B3LYP-D4/C-PCM predicts that the second transition state in the aqueous cleavage of the Si-P bond of SiH2(OH)-PH2 (a cluster model of phosphorus-doped silicon) by water (helped by NH3) (3 further explicit waters, etchant at 1 mol/L, associative path; at this point: Si-P breaks) has a Si–P_LG distance (LG: leaving group) of 2.994 Å and an absolute value of the imaginary frequency of 105 cm^-1.